Calculated properties

Within DFT-r2SCAN, HfPd2Zn3 in P6/mmm is found to have a hafnium 5d occupation number per atom of 3.1, an occupied Hf 5d band center relative to the Fermi level of -2.13 eV, a palladium 4d occupation number per atom of 9.4, an occupied Pd 4d band center relative to the Fermi level of -3.59 eV, a zinc 3d occupation number per atom of 10 and an occupied Zn 3d band center relative to the Fermi level of -7.50 eV.
Within r2SCAN+U, Mn2Fe3Ti(PO4)6 in P1 is found to have a phosphorus 3p occupation number per atom of 1.0, a P 3p-band center vs. VBM (occupied states) of -5.74 eV, an oxygen 2p occupation number per atom of 5.1 and an O 2p-band center vs. VBM (occupied states) of -3.54 eV.